Calculated properties

ordered Hf0.75Ti0.25S2 (No. 10) by rev-vdW-DF2 (remark: doubtful: it includes the strain energy of another functional's geometry) → heat of formation -1.69 eV/atom
WIn5AlO12 (No. 1) by r2SCAN → heat of formation -2.12 eV/atom
AlGaO3 (No. 8) by PBE → heat of formation -2.41 eV/atom
SnBa2 (No. 62) by PBE → heat of formation -0.61 eV/atom
BaCa3Ti4O12 (Im-3m) by SevenNet-0 (machine-learned potential) → heat of formation -3.12 eV/atom
double perovskite AgCs2SbCl6 (No. 225) by r2SCAN (remark: doubtful: it includes the strain energy of another functional's geometry) → heat of formation -1.51 eV/atom
GaAl5As6 (Pmm2) by PET-OMat-S (machine-learned potential) → heat of formation -0.46 eV/atom
α-GeSe (No. 62) by r2SCAN (remark: doubtful: it includes the strain energy of another functional's geometry) → heat of formation -0.19 eV/atom; vs expt.: formation enthalpy -50.3 kJ/mol (298.15 K, fluorine combustion calorimetry)
CuPt-ordered Ga2PAs (R3m) by SCAN (remark: doubtful: it includes the strain energy of another functional's geometry) → heat of formation -0.41 eV/atom
Cu2HgZn (Pmmm) by PET-MAD-S 1.6 (machine-learned potential) → heat of formation 0.04 eV/atom
BiSbP2O8 (No. 6) by LDA (remark: doubtful: it includes the strain energy of another functional's geometry) → heat of formation -2.26 eV/atom
AlYGe (No. 63) by PBEsol → heat of formation -0.73 eV/atom
half-Heusler BiNiMg (No. 216) by r2SCAN (remark: doubtful: it includes the strain energy of another functional's geometry) → heat of formation -0.20 eV/atom
Ge3Si2C (No. 44) by PBE (remark: doubtful: it includes the strain energy of another functional's geometry) → heat of formation 0.36 eV/atom
InGa7Se8 (P-42m) by AM05 (remark: doubtful: it includes the strain energy of another functional's geometry) → heat of formation -0.43 eV/atom
Zn2CuNi (No. 47) by PBEsol → heat of formation -0.18 eV/atom
Ta3Ge2Si4 (No. 5) by MACE-MPA-0 (machine-learned potential) → heat of formation -0.38 eV/atom
PbGeSSe (Pmn21) by LDA (remark: doubtful: it includes the strain energy of another functional's geometry) → heat of formation -0.40 eV/atom
alpha-quartz SiO2 (No. 154) by r2SCAN (remark: doubtful: it includes the strain energy of another functional's geometry) → heat of formation -3.04 eV/atom; vs expt.: formation enthalpy -910.94 kJ/mol (alpha, 298 K)
ordered Sn0.75Ge0.25F2 (No. 5) by SevenNet-0 (machine-learned potential) → heat of formation -2.22 eV/atom
Ga2AlInAs3Sb (No. 8) by LDA (remark: doubtful: it includes the strain energy of another functional's geometry) → heat of formation -0.26 eV/atom
ZrBe (C2/m) by PET-OMAD-S (machine-learned potential) → heat of formation 0.03 eV/atom
vacancy-ordered double perovskite PtRb2I6 by PBEsol → heat of formation -0.99 eV/atom
Al2GaAsSb2 (No. 44) by PBEsol → heat of formation -0.19 eV/atom
SnSi3C4 (Cm) by PET-MAD-S 1.6 (machine-learned potential) → heat of formation 0.75 eV/atom
ZrSnS2Se2 (Pm), sheet, 1 layer by PBE+D3(BJ) → heat of formation -0.83 eV/atom
NiTiGe2 (No. 31) by LDA (remark: doubtful: it includes the strain energy of another functional's geometry) → heat of formation -0.41 eV/atom
BiSrS2F (No. 129), nanosheet, 1 layer by vdW-DF (remark: doubtful: it includes the strain energy of another functional's geometry) → heat of formation -1.94 eV/atom
chalcopyrite CdGeAs2 (No. 122) by r2SCAN → heat of formation -0.15 eV/atom; vs expt.: formation enthalpy -64.8 kJ/mol
ordered Sc0.8In0.2N (No. 71) by PBEsol → heat of formation -1.64 eV/atom
ZnCd2Te3 (No. 6) by PBEsol+D3 → heat of formation -0.24 eV/atom
Sn2InAu (No. 187) by WC (remark: doubtful: it includes the strain energy of another functional's geometry) → heat of formation -0.04 eV/atom